r2SCAN+rVV10 run on α-cristobalite SiO2(101) with 4.9 single silanols per nm², band of the skeletal bend at CH bonded to two C and Ru (mixed with the bend of CH bonded to two C and Ru; skeletal bend at Ru bonded to five C and two O; the higher in wavenumber of 2 such; one mode per cell) at the reacting site before the step O-Ru(C5H5)* + H2O + H2O → O-Ru(OH)* + CpH + H2O (earlier: RuCp2 binds at O-H and loses Cp as CpH), 1.6 nm² cell finished: assigned motion's contribution to the vibrational band = 50 %